1. fluorinated hexagonal wurtzite (P6_3mc) ZnO(101̄0) with 11.9 F/nm², ligand transfer F* + TiBr4 → Br* + TiFBr3, which hands Br to a top Zn atom (originally bonded to 4 F and 1 O), A = 1.34 nm² per surface cell: r2SCAN+rVV10 (remark: not checked against measurements; the surface is metastable, as it has a lower form) E_rxn, isolated reactants to isolated products -0.89 eV, reaction energy from the separated reactants to the adsorbed products, before desorption -1.70 eV, desorption energy of the volatile product 0.81 eV
2. amorphous In-Ga-Zn oxide (In:Ga:Zn = 5:1:3), In atom (with a share of the trapped electrons; neighbours O at 2.14, 2.23, 2.23 and 2.32 Å; nearest metal In at 2.97 Å; 1.98 Å from the defect) at an O vacancy holding one H (charge -1; as H on metal; the missing O was bonded to 3 In and 1 Zn; nearest metals In at 1.6 Å, In at 2.0 Å, Zn at 2.1 Å, In at 2.7 Å and In at 3.4 Å): r2SCAN ΔSCF (remark: not checked against measurements; a learned potential made the glass; it may ionize in a larger cell; metals trap two of the electrons, and in HSE06 such forms are almost never as stable as charge +1; without the cell's charged background, about 0.2 eV higher per unit of positive charge) XPS chemical shift ΔEb of the In 3d level relative to its mean in the defect-free film -0.08 eV
3. amorphous In-Ga oxide (In:Ga = 1:5), O atom (bonded to 2 In and 2 Ga at 1.88 to 2.32 Å), defect-free, quenched sample 8: r²SCAN (remark: such values missed their lab check; a learned potential made the glass) C_Q (e²qQ/h) of ¹⁷O 1.86 MHz, electric-field-gradient (EFG) asymmetry η 0.79
4. fluorite CaF₂, hydrogen–hydrogen defect pair (Hᵢ–Hᵢ), charge 0, D3d symmetry, atom: one of the defect's two H, with 1 H and 3 Ca as neighbours: r²SCAN on-site force constant along the stiffest axis (all other atoms fixed) 39.0 eV/Å², intermediate principal value of the onsite force-constant tensor Φii (all other atoms clamped) 1.27 eV/Å², on-site force constant along the softest direction (all other atoms fixed) 1.18 eV/Å², harmonic ZPE(H) − ZPE(D) 64 meV
5. Si₀.₅Ge₀.₅(100) surface whose Si–Ge dimers bear OH on the Si end and H on the Ge end, on alternate sides of the row, etch step (*Ge)(*GeH)(*Si)Si(OH) + HF(g) + HF(g) → (*Ge)(*GeH)(*Si)SiF + HF(g) + H2O(g) (HF replacing OH, with a second HF as the proton's relay), one Si at the site coordinated before the step to O at 1.66 Å, Si at 2.37 Å and Ge at 2.39 and 2.46 Å, 1.22 nm² simulation cell: r2SCAN+rVV10 (remark: one random arrangement of the alloy) silicon-fluorine distance in the transition-state geometry, for the bond that forms 2.15 Å, fluorine-hydrogen distance in the transition-state geometry, for the bond that forms 1.11 Å, oxygen-hydrogen distance in the transition-state geometry, for the bond that forms 1.05 Å, r‡(F-H), shorter of two cleaved bonds 1.17 Å, F-H interatomic distance at the saddle point, longer of two bonds the reaction breaks 1.41 Å, interatomic Si-O distance in the activated complex (bond cleaved by the reaction) 1.84 Å
6. Si(100)-(2×1), with one NH2 and one H on each dimer, and every NH2 on the same side of the row, C atom (bonded to 3 H and Al; one of 3 alike) of intact adsorbed AlMe3, coverage 0.85 per nm²: HSE06 ΔSCF on r2SCAN+rVV10 geometries (remark: its lab check passed, but had no case like this) C 1s BE (vs. E_vac of the adsorbate-free surface, one-point calibration to experiment) 287.10 eV
7. breaking of the Si-N bond of the SiN_x model cluster SiF₃-NHSiF₃ by the HF/H₃O⁺ pair in water, explicit solvation by 3 extra waters, 1 molar etchant in preassociated form, associative channel: ωB97M-V/SMD//B3LYP-D4 (remark: this method missed its lab check; a structure keeps a stray imaginary mode) Gibbs energy ΔG of the post-reactive complex relative to the reactants at infinite separation (25 °C) -38.3 kJ mol⁻¹
8. SiC (P6₃mc), P replacing C at the Si-core Frank partial of vacancy type, polytype 4H, Burgers vector b = 1/4[0001], line sense ⟨11-20⟩, fault lying in (0001), best core structure located, defects 12.3 Å apart along the core: HSE06 on r2SCAN geometries (remark: the same calculation in r2SCAN missed its lab check in Si) Eb to the dislocation (q = +1, Eb > 0 attractive) 2.17 eV
9. cubic Y₂O₃ (Ia3̄), silicon–calcium defect pair (Si_Y–Ca_Y), charge -1, spin 1/2, on the Y site with 6 O at a mean 2.28 Å and the Y site with 6 O at a mean 2.28 Å, about C1 symmetry, nucleus: Y with 6 O at 2.20 to 2.66 Å, with the most spin: HSE06 (remark: hardly checked against measurements for such a metal; this charge is never the stable one; the orbital term is left out, and may be large; the isotropic part lacks core polarization) ⁸⁹Y isotropic hyperfine coupling constant -77.6 MHz, A_dip(⁸⁹Y) (A∥ = A_iso + 2A_dip) -4.15 MHz
10. reaction Rh(EtCp)(cod)* + O* → Rh(cyclo[C(CHCH3)CHCHCHCH])(cod)* + OH* on Rh(100), cod: 1,5-cyclooctadiene: harmonic transition-state theory on RPBE//rev-vdW-DF2 (remark: an adsorbed state has a lower form, perhaps behind a barrier) log₁₀(k1/s⁻¹), forward step, per site with θ = 1 for each adsorbed reactant, T = 200 °C 3.8, log₁₀(k1/s⁻¹), forward step, per site with θ = 1 for each adsorbed reactant, T = 300 °C 5.2, log₁₀(k1/s⁻¹), forward step, per site with θ = 1 for each adsorbed reactant, T = 400 °C 6.2
11. amorphous In-Ga-Zn oxide (In:Ga:Zn = 2:1:3), O atom (neighbours In at 2.05 Å (which has 5 O), Zn at 2.16 Å (5 O), In at 2.28 Å (6 O), In at 2.29 Å (6 O)), defect-free, quenched sample 6, 1 eV broadening, energy scale calibrated to ZnO's measured peak: LAK with a full core hole on r2SCAN geometries (remark: not checked against measurements; a learned potential made the glass) oxygen K-edge photoabsorption cross section at peak 1 of 2 0.94 Mb, σ_abs at O K-edge peak 2 of 2 0.79 Mb
12. [RuO₂(C₂O₄)(H₂O)]⁰(aq), trigonal bipyramidal, triplet, ligand bound by 2 carboxyl O; ligand, in any protonation state: oxalate: ωB97M-V/SMD//B3LYP-D4 with no outer waters ε_HOMO -10.529 eV, energy of the lowest unoccupied molecular orbital (which may be diffuse) -2.513 eV, solvation energy from a continuum solvent model -133.5 kJ mol⁻¹, dipole moment 13.57 D
13. CH₃C(ads) → CH₃(ads) + C(ads) on tetragonal MoSi₂(110) with mixed Mo–Si termination: rev-vdW-DF2 breaking C–C bond length in the transition state 2.24 Å, magnitude of the TS imaginary frequency with the slab atoms held fixed 554 1/cm, q_Bader(ads) at the TS -2.07 e, zero-point energy contribution to the forward activation barrier -0.10 eV
14. amorphous mixed oxide of indium, gallium and zinc in the atomic proportions 4:1:1, Ga atom (bonded to 5 O at 1.84 to 2.03 Å), sample 6, generated by quenching, no defect introduced: HSE06 on r2SCAN geometries (remark: such values missed their lab check; a learned potential made the glass) ⁷¹Ga quadrupolar coupling constant C_Q -21.8 MHz
15. amorphous mixed oxide of indium, gallium and zinc in the atomic proportions 10:1:1, O atom (bonded to 3 In and 1 Zn; 3.49 Å from the defect) at an O vacancy (charge +2; the missing O was bonded to 4 In; nearest metals In at 2.3 Å, In at 2.5 Å, In at 2.5 Å, In at 3.1 Å and In at 3.6 Å): r²SCAN (remark: not checked against measurements; a learned potential made the glass; without the cell's charged background, about 0.2 eV higher per unit of positive charge; with the core hole its sign may differ) initial-state contribution to the O 1s binding energy shift from the average over O atoms in the defect-free film 0.55 eV, initial-state O 1s core-level shift (CLS) from the same atom's binding energy in the pristine structure 0.15 eV
16. an extra Cl atom in amorphous W2N, mean over cells, without zero-point energy: r²SCAN (remark: not checked against measurements; the glass itself settled at a site, which makes this unsure; a cell of the glass isn't fully settled; a most stable site has a host atom moved to another place, and a lower one may have been missed; a learned potential made the glass) dissolution energy per atom from gaseous Cl₂ at the most stable site 0.07 eV
17. a-In-Ga-O (cation ratio In:Ga = 1:1), O atom (bonded to 1 In and 2 Ga at 1.84 to 2.10 Å), sample 7, generated by quenching, no defect introduced: r²SCAN (remark: such values missed their lab check; a learned potential made the glass) C_Q (e²qQ/h) of ¹⁷O 4.69 MHz, electric-field-gradient (EFG) asymmetry η 0.27
18. NiSi (nickel silicide) (Pnma), iodine interstitial migration, in its stable configuration I displaces Si and occupies its site, along [010], where diffusion is fastest, I2 pressure of 1 bar, dilute limit assumed, compound formation neglected: r2SCAN+rVV10 + harmonic transition-state theory on rescaled r2SCAN geometries and vibrations (remark: not checked against measurements; the lowest interstitial has a host atom off its site, which may take a high barrier to reach; the small cell strains the interstitial, raising its energy; the small cell strains the saddle, raising its energy; one saddle of the network is mostly a move of host atoms, with an assumed prefactor) log₁₀[Φ/(atoms m⁻¹ s⁻¹)] at 100 °C -104.1, log₁₀[Φ/(atoms m⁻¹ s⁻¹)] at 400 °C -50.0, log₁₀[Φ/(atoms m⁻¹ s⁻¹)] at 800 °C -24.9
19. O interstitial near the Si(001) interface with HfSiO₄, lower Si(001)/HfSiO₄ interface 2, 0.5 Å into the Si, charge +2 bonded to 3 Si, charge -2 bonded to 2 Si: r²SCAN (remark: one site in one model; its rebonding leaves an atom further out short of a bond; not converged with the cell's size; its depth differs with its charge; the same calculation in HSE06 missed its lab check) effective Hubbard correlation energy U of the defect at charge 0 5.92 eV
20. pristine W(110), surface W atom (bonded to 10 W, and to Sn of the adsorbate; level with the adsorbate-free surface's top heavy atom; one of 2 alike) beside reacted SnCl4 (split into Sn (on W) and 4 × Cl (on W)), θ = 0.88 nm⁻²: PBEsol ΔSCF on r2SCAN+rVV10 geometries (remark: its lab check passed, but had no case like this; other products may be lower) BE(W 4f7/2) relative to the Fermi edge with single-line experimental calibration 31.05 eV, W 4f7/2 binding energy shift relative to the substrate peak -0.34 eV
21. cuprite Cu₂O, nitrogen atom occupying an oxygen lattice site, net spin moment: 1 μB for charge 0, 0 μB for charge -1: r²SCAN generalized coordinate change ΔQ, charge states 0/-1 1.53 amu^½ Å, largest atomic displacement between the 0 and -1 charge states 0.06 Å
22. α-cristobalite SiO2(101) with 4.9 single silanols per nm², band of the O-H stretch of hydrogen-bonded OH bonded to Si (one mode per cell) at the reacting site after the step O-HfBr3* + H2S → O-HfBr2(SH)* + HBr (earlier: HfBr4 binds at O-H and loses Br as HBr), 1.6 nm² cell: HSE06-D3(BJ) (remark: such values missed their lab check in r2SCAN+rVV10; the product may have lower forms) harmonic vibrational frequency 3500 1/cm
23. a-Ga-Zn-O (cation ratio Ga:Zn = 1:2), O atom (bonded to 1 Ga and 3 Zn; 3.35 Å from the defect) at interstitial H (charge -1; as a hydroxyl; nearest metals Zn at 2.4 Å, Zn at 2.4 Å, Zn at 2.4 Å, Zn at 2.7 Å and Ga at 2.9 Å): r²SCAN (remark: not checked against measurements; a learned potential made the glass; it may ionize in a larger cell; metals trap two of the electrons, and in HSE06 such forms are almost never as stable as charge +1; includes a lasting rearrangement of the glass; without the cell's charged background, about 0.2 eV higher per unit of positive charge; with the core hole its sign may differ) initial-state contribution to the O 1s binding energy shift from the average over O atoms in the defect-free film -0.32 eV, initial-state O 1s core-level shift (CLS) from the same atom's binding energy in the pristine structure 0.02 eV
24. NbAl3 (I4/mmm), dissolved Co, rich limits set by the pure elements or spontaneous vacancies, ignoring other compounds: RPBE on r2SCAN geometries (remark: the same calculation in r2SCAN missed its lab check) Q (V_Al mechanism, equilibrium, Nb-rich, from the most stable site) 2.80 eV, equilibrium activation energy for diffusion by the Al vacancy mechanism, relative to its most stable site (Al-rich limit) 4.54 eV